Computed values

ZrTiGe2Sb2 [P4mm] / DFT-r2SCAN / modulus of the titanium nuclear quadrupole coupling e²Qq/h 11.7 MHz / position of the highest-frequency peak in the titanium NQR spectrum 2.50 MHz / principal EFG component Vzz at the Ge site -15.2 ×10²¹ V/m² / EFG asymmetry (Ge) 0.06 / modulus of the germanium nuclear quadrupole coupling e²Qq/h 72.0 MHz / position of the highest-frequency peak in the germanium NQR spectrum 12.0 MHz